Calculated properties

SnK2I6 (P2_1/c) by r2SCAN meta-GGA -> lattice parameter a 8.042 Å, unit cell dimension b 8.369 Å, length of lattice vector c 13.89 Å, density 4.145 g/cm³, mean nearest-neighbor separation 3.043 Å, β (conventional cell) 124.8 °
CoAl2 (P4/mmm), Sn substituting for Al, 1 in 16 by r2SCAN meta-GGA -> lattice parameter a 4.108 Å, length of lattice vector c 2.650 Å, doped-site bond distance d_avg, averaged over the 10 nearest neighbours 2.729 Å, ΔV/V (per-atom volumes) 1.916 %
Nb5HfC3N3 (P3m1) by r2SCAN meta-GGA -> lattice parameter a 3.066 Å, length of lattice vector c 16.41 Å
Ta2Ti2Ge3Si5 (C2) by r2SCAN meta-GGA -> lattice parameter a 8.690 Å, unit cell dimension b 8.434 Å, length of lattice vector c 4.855 Å
MgLa2SiO6 (R-3), Cu substituting for Mg, 1 in 7 by r2SCAN meta-GGA -> lattice parameter a 5.405 Å, length of lattice vector c 13.14 Å, doped-site bond distance d_avg, averaged over the 6 nearest neighbours 2.054 Å, ΔV/V (per-atom volumes) 0.212 %
PbNaCsF6 (P312) by r2SCAN meta-GGA -> lattice parameter a 5.921 Å, length of lattice vector c 6.329 Å
Cu5Sb (C2/m) by r2SCAN meta-GGA -> lattice parameter a 8.186 Å, unit cell dimension b 3.758 Å, length of lattice vector c 5.470 Å, density 9.066 g/cm³, mean nearest-neighbor separation 2.528 Å, β (conventional cell) 106.9 °; vs expt.: Cu5Sb (horsfordite): density = 8.81 g/cm³
PdRu3Sc4 (P4/mmm) by r2SCAN meta-GGA -> lattice parameter a 4.538 Å, length of lattice vector c 6.433 Å
AuYSi (Cmc2_1) by r2SCAN meta-GGA -> lattice parameter a 4.253 Å, unit cell dimension b 7.348 Å, length of lattice vector c 7.945 Å, density 8.399 g/cm³, mean nearest-neighbor separation 2.679 Å, avg. distance from Si to its 3 NNs 2.453 Å
Sr3AsBi (Pmmn) by HSE06 hybrid DFT -> lattice parameter a 4.830 Å, unit cell dimension b 7.708 Å, length of lattice vector c 9.799 Å, density 4.978 g/cm³, mean nearest-neighbor separation 3.191 Å, separation of the closest pair of atoms 3.159 Å
Zr5TiZn4 (P4/mmm) by r2SCAN meta-GGA -> lattice parameter a 3.294 Å, length of lattice vector c 17.34 Å, density 6.755 g/cm³, mean nearest-neighbor separation 2.892 Å, separation of the closest pair of atoms 2.873 Å
Ni4CoFe2 (R3m) by GGA-PBEsol -> lattice parameter a 2.458 Å, length of lattice vector c 42.49 Å
zinc tin diphosphide (ZnSnP2) (Fdd2) by HSE06 hybrid DFT -> lattice parameter a 8.014 Å, unit cell dimension b 8.016 Å, length of lattice vector c 11.34 Å, density 4.487 g/cm³, mean nearest-neighbor separation 2.427 Å, avg. distance from Sn to its 4 NNs 2.513 Å; vs expt.: ZnSnP2 (chalcopyrite, I-42d): density = 4.52 g/cm³ (298 K, X-ray)
LiTaO3 (Cmcm) by GGA-PBEsol -> lattice parameter a 6.589 Å, unit cell dimension b 7.527 Å, length of lattice vector c 5.635 Å
Al2In4N3P3 (Cm) by r2SCAN meta-GGA -> lattice parameter a 6.422 Å, unit cell dimension b 11.13 Å, length of lattice vector c 6.161 Å
Nb3S4 (P6_3/m), Re atom occupying a Nb lattice site, substituted fraction x = 1/12 by r2SCAN meta-GGA -> lattice parameter a 9.693 Å, length of lattice vector c 3.361 Å, doped-site bond distance d_avg, averaged over the 8 nearest neighbours 2.557 Å, ΔV/V (per-atom volumes) -0.502 %
AlIn2Sb3 (Pmmn) by GGA-PBEsol -> lattice parameter a 5.009 Å, unit cell dimension b 5.856 Å, length of lattice vector c 10.52 Å, density 6.693 g/cm³, mean nearest-neighbor separation 2.934 Å, separation of the closest pair of atoms 2.913 Å
Al5BN3As3 (P3m1), C atom occupying a N lattice site (site 1 of 3), substituted fraction x = 1/12 by r2SCAN meta-GGA -> lattice parameter a 3.403 Å, length of lattice vector c 17.47 Å, doped-site bond distance d_avg, averaged over the 4 nearest neighbours 1.984 Å, ΔV/V (per-atom volumes) -0.287 %
PdAl (P213), As substituting for Pd, 1 in 16 by r2SCAN meta-GGA -> lattice parameter a 4.889 Å, doped-site bond distance d_avg, averaged over the 13 nearest neighbours 2.860 Å, ΔV/V (per-atom volumes) 1.538 %
IrCa2B (R3m), C atom occupying a B lattice site, substituted fraction x = 1/13 by r2SCAN meta-GGA -> lattice parameter a 3.643 Å, length of lattice vector c 23.40 Å, doped-site bond distance d_avg, averaged over the 3 nearest neighbours 2.059 Å, ΔV/V (per-atom volumes) -0.805 %
L12 Rh3Nb, Pt atom occupying a Rh lattice site, doped with 3.7% platinum by r2SCAN meta-GGA -> lattice parameter a 3.870 Å, doped-site bond distance d_avg, averaged over the 12 nearest neighbours 2.752 Å, ΔV/V (per-atom volumes) 0.260 %
Hg2PdTl2Cl8 (C2/m), Ca atom occupying a Tl lattice site, substituted fraction x = 1/4 by GGA-PBEsol -> lattice parameter a 10.96 Å, unit cell dimension b 6.663 Å, length of lattice vector c 9.805 Å, doped-site bond distance d_avg, averaged over the 10 nearest neighbours 3.195 Å, ΔV/V (per-atom volumes) -0.117 %
Ba4SbS2 (Cmcm) by r2SCAN meta-GGA -> lattice parameter a 4.728 Å, unit cell dimension b 14.99 Å, length of lattice vector c 15.31 Å, density 4.501 g/cm³, mean nearest-neighbor separation 3.162 Å, separation of the closest pair of atoms 3.073 Å
hexagonal YGaO3 (P63cm), Nb substituting for Ga, 1 in 6 by HSE06 hybrid DFT -> lattice parameter a 6.195 Å, length of lattice vector c 11.44 Å, doped-site bond distance d_avg, averaged over the 5 nearest neighbours 1.934 Å, ΔV/V (per-atom volumes) 3.123 %